First-principles data

Formula	System	Functional	Result
BiAsSe2Te	sheet, two layers, turned 180°, Te over Bi	PBE+D3(BJ)	unit-cell edge length a 4.022 Å; avg. NN distance rNN 2.834 Å; distance between the outermost atomic planes 16.52 Å; vertical separation of the two layer centers 9.674 Å
Ti2Te2P	two-dimensional crystal	LDA	electronic DOS in a window of about ±0.2 eV centered on the Fermi energy 0.482 states/eV per atom